First-principles data

## K2Li4Ac2BiSb3 (space group Cm)
HSE results
computed min. direct gap: 1.137 eV

## V3NiN (space group Pm-3m), using the V3PtN cell parameters
MACE-MPA-0 (machine-learned potential) results
bulk elastic modulus: 189 GPa

## Ta4Mn3 (space group I4/mmm)
r²SCAN results
average DOS within approximately ±0.2 eV of the Fermi level: 0.239 states/eV per atom

## MoAu4 (space group I4/mmm)
TM results
average DOS within approximately ±0.2 eV of the Fermi level: 0.458 states/eV per atom

## Ge2MgSSe2 (space group P-3m1)
r²SCAN results
conduction-band effective mass: 0.18 m0

## AuNbN2 (space group R-3m)
SCAN results
remark: doubtful: the gap is so narrow that the bands may be inverted
hole conductivity effective mass (directional harmonic mean): 0.079 m0

## PtNb2Se6 (space group C2/m), under 2 GPa
HLE17 results
average DOS within approximately ±0.2 eV of the Fermi level: 0.164 states/eV per atom

## PbSn2ZnS4 (space group P2/m)
PET-OMAD-S (machine-learned potential) results
E_form: -0.44 eV/atom

## CuAgP2N4 (space group I-4)
r²SCAN results
a-axis length: 4.680 Å
cell parameter along the c axis: 7.546 Å
density: 5.816 g/cm3
mean nearest-neighbor separation: 1.794 Å

## ScB4Sb5 (space group I-4)
GGA-PBEsol results
conduction-band effective mass: 0.79 m0

## YOBr (space group P4/nmm)
rev-vdW-DF2 results
hole conductivity effective mass (directional harmonic mean): 0.976 m0

## IrB (space group Cmcm)
MS2 results
average DOS within approximately ±0.2 eV of the Fermi level: 0.119 states/eV per atom